Ca3GeO (#221), at the lattice parameters of Ca3PbO | DFT-PBEsol | bulk modulus 44 GPa
Mg3Cd2Zn3Se8 (Cmm2) | DFT-PBEsol | calculated electronic band gap 1.42 eV
hcp cobalt metal, (0001) biaxial strain, ε = -0.8% | DFT-r2SCAN | lowest ω_opt(Γ) (< 0 if imaginary) -280.1 1/cm
K4Cl3Br (#166), +3% biaxial (0001) strain at constant perpendicular cell length | DFT-HSE06 | calculated direct band gap 5.774 eV